First-principles data

When NiCu₂Au₂ (C2/m) is calculated with r2SCAN meta-GGA, the elastic modulus c44 is 50.3 GPa, the elastic modulus c55 is 39.6 GPa, the elastic modulus c66 is 71.2 GPa, the elastic modulus c15 is 23.6 GPa, the elastic modulus c25 is -9.9 GPa and the elastic modulus c35 is -10.6 GPa.

We ran r2SCAN meta-GGA on YZnSn (P6₃/mmc) and found that its elastic modulus c11 is 151 GPa, its elastic modulus c12 is 47.3 GPa, its elastic modulus c13 is 44.1 GPa, its elastic modulus c33 is 87.0 GPa and its elastic modulus c44 is 58.6 GPa.

When Zr₆PtAl₂ (P6̄2m) is calculated with r2SCAN meta-GGA, the elastic modulus c11 is 193 GPa, the elastic modulus c12 is 83.9 GPa, the elastic modulus c13 is 73.1 GPa, the elastic modulus c33 is 180 GPa and the elastic modulus c44 is 58.6 GPa.

We ran r2SCAN meta-GGA on TaNb₁₄Ru (P4/mmm) and found that its elastic modulus c11 is 274 GPa, its elastic modulus c12 is 140 GPa, its elastic modulus c13 is 140 GPa, its elastic modulus c33 is 276 GPa, its elastic modulus c44 is 22.6 GPa and its elastic modulus c66 is 21.0 GPa.

When BaScSe₃ (C2/m) is calculated with r²SCAN+rVV10, the elastic modulus c11 is 52.5 GPa, the elastic modulus c12 is 26.4 GPa, the elastic modulus c13 is 15.8 GPa, the elastic modulus c22 is 101 GPa, the elastic modulus c23 is 40.9 GPa and the elastic modulus c33 is 55.0 GPa.

When Hg₅I₂ (C2/m) is calculated with r²SCAN+rVV10, the elastic modulus c44 is 7.9 GPa, the elastic modulus c55 is 8.1 GPa, the elastic modulus c66 is 7.5 GPa, the elastic modulus c15 is 2.7 GPa, the elastic modulus c25 is -0.3 GPa and the elastic modulus c35 is -1.1 GPa.

We ran r2SCAN meta-GGA on Y₄GeAs₂Se (P2/m) and found that its elastic modulus c11 is 145 GPa, its elastic modulus c12 is 40.9 GPa, its elastic modulus c13 is 48.3 GPa, its elastic modulus c22 is 137 GPa, its elastic modulus c23 is 53.0 GPa and its elastic modulus c33 is 131 GPa.

When laffittite (AgHgAsS₃) is calculated with r2SCAN meta-GGA, the elastic modulus c44 is 15.6 GPa, the elastic modulus c55 is 13.6 GPa, the elastic modulus c66 is 19.5 GPa, the elastic modulus c15 is 5.1 GPa, the elastic modulus c25 is -6.7 GPa and the elastic modulus c35 is -6.6 GPa.

When Y2AuN (Cmcm) is calculated with r2SCAN meta-GGA, the elastic modulus c11 is 169 GPa, the elastic modulus c12 is 70.9 GPa, the elastic modulus c13 is 56.6 GPa, the elastic modulus c22 is 188 GPa, the elastic modulus c23 is 95.0 GPa and the elastic modulus c33 is 206 GPa.

When YZrCu₄Si₄ (P4/mmm) is calculated with r2SCAN meta-GGA, the elastic modulus c11 is 237 GPa, the elastic modulus c12 is 66.3 GPa, the elastic modulus c13 is 103 GPa, the elastic modulus c33 is 237 GPa, the elastic modulus c44 is 95.8 GPa and the elastic modulus c66 is 74.8 GPa.

We ran r2SCAN meta-GGA on Sr₂PdCu₄Sb₃ (P4̄m2) and found that its elastic modulus c11 is 120 GPa, its elastic modulus c12 is 39.3 GPa, its elastic modulus c13 is 60.0 GPa, its elastic modulus c33 is 119 GPa and its elastic modulus c66 is 22.0 GPa.

We ran r2SCAN meta-GGA on Bi₃BS₆ (Cmc2₁) and found that its elastic modulus c44 is 9.5 GPa, its elastic modulus c55 is 13.5 GPa and its elastic modulus c66 is 15.5 GPa.

We ran r2SCAN meta-GGA on Fe8Pt (I4/mmm) and found that its elastic modulus c11 is 248 GPa, its elastic modulus c12 is 158 GPa, its elastic modulus c13 is 170 GPa, its elastic modulus c33 is 230 GPa, its elastic modulus c44 is 109 GPa and its elastic modulus c66 is 115 GPa.

We ran r2SCAN meta-GGA on K₃Eu(PO₄)₂ (P2₁/m) and found that its elastic modulus c44 is 24.6 GPa, its elastic modulus c55 is 30.4 GPa, its elastic modulus c66 is 23.5 GPa, its elastic modulus c15 is 2.3 GPa, its elastic modulus c25 is 3.6 GPa and its elastic modulus c35 is 4.6 GPa.

We ran r²SCAN+rVV10 on sulvanite-type Cu₃NbTe₄ and found that its elastic modulus c11 is 71.6 GPa, its elastic modulus c12 is 21.3 GPa and its elastic modulus c44 is 25.1 GPa.

We ran r2SCAN meta-GGA on CuAu-ordered GaAlN2 (P-4m2) and found that its elastic modulus c11 is 406 GPa, its elastic modulus c12 is 49.7 GPa, its elastic modulus c13 is 157 GPa, its elastic modulus c33 is 292 GPa, its elastic modulus c44 is 175 GPa and its elastic modulus c66 is 70.6 GPa.